At the a mean-field microkinetic model on optB88-vdW//rev-vdW-DF2 (worse than guessing on published processes) level, thermal ALD of Rh on Rh(211) using Rh(C₂H₄)₂(acac) and O₂ (doses: 10 Pa for 2 s then 100 Pa for 10 s, with 5 s purges, acac: acetylacetonate) (remark: this model missed its lab check; every site acts as a step edge in the model; the model has no sink for the precursor's carbon, so any that stays limits growth; no sign that the precursor is stable; saturation is unsure, as dense layers rebuild the surface) shows a maximum deposition temperature within the ALD window, scanned from 50 to 400 °C of 400 °C.